r2SCAN run on Nb₂Pd₉Te (P4/mmm, no. 123) finished: resistivity times mean free path along worst axis = 57.8 ×10⁻¹⁶ Ω m²